Calculations on 2H-LiNbS2 with HSE06 with spin-orbit coupling yield a calculated band gap of 1.14 eV.

With hybrid DFT (HSE06), we obtain for monticellite (CaMgSiO4) in Pnma a calculated band gap of 6.52 eV.

With hybrid DFT (HSE06), we obtain for Sr2ZnAsN in P2_1/m a calculated band gap of 1.50 eV.

With hybrid DFT (HSE06), we obtain for Ag3SbTe4 in I-42m a calculated band gap of 0.12 eV.

Calculations on Bi2Ga4S9 in P2_1/m with DD-RSH-CAM with spin-orbit coupling yield a calculated band gap of 2.26 eV.

Calculations on orthorhombic dicalcium silicide (start: r²SCAN) with GW (G₀W₀@r²SCAN) yield a calculated band gap of 0.86 eV. In the lab, it shows a band gap of 0.9 eV (298 K, from conductivity slope or optical absorption edge, not stated which).

Calculations on La5Te4I in I4/m with r²SCAN+rVV10 yield a calculated band gap of 0.00 eV.

With hybrid DFT (HSE06), we obtain for kesterite copper cadmium tin sulfide a calculated band gap of 1.05 eV. Experiment gives Cu2CdSnS4 (tetragonal, I-42m) a band gap of 1.38 eV.

With an optimally tuned hybrid with spin-orbit coupling, we obtain for strontium magnesium tungstate in P2_1/c a calculated band gap of 5.23 eV. When Sr2MgWO6 (I4/m) is measured, the optical gap is 3.6 eV (onset of absorption, approximate).

Calculations on MgBe2N2 in P-3m1 with hybrid DFT (HSE06) yield a calculated band gap of 5.42 eV.

Calculations on Ag2HgSnTe3S in Cm with HSE06+D3 yield a calculated band gap of 0.61 eV.

With hybrid DFT (HSE06), we obtain for Sr2As2S5 in Pca21 a calculated band gap of 1.93 eV.

Calculations on iron(II) molybdate in P2/c with r²SCAN+U yield a calculated band gap of 1.24 eV.

Calculations on Tl2GeTeO6 in R3 with DD-r²SCANH with spin-orbit coupling yield a calculated band gap of 3.81 eV.

Calculations on LiAg7Ga8O16 in C2/m with r²SCANh yield a calculated band gap of 2.12 eV.

With DFT (r2SCAN), we obtain for MgTi4N5 in I4/m a calculated band gap of 0.00 eV.